We ran DFT (PBEsol) on Ru2FePb (Fm-3m) and found that its wavenumber of the lowest-lying optical phonon at the Brillouin zone centre (negative if imaginary) is 162.7 cm-1.
When Zn2Cr3FeO8 (C2/m) is calculated with r2SCAN meta-GGA, the largest atomic spin magnetic moment is 4.130 Bohr magnetons.
When hafnium germanate (Pnc2) is calculated with DFT (PBE), the direction-averaged hole mass m_h (harmonic mean) is 1.654 m0.
We ran DFT (PBEsol) on KH2PO3Te (Cm) and found that its static k value is 7.3.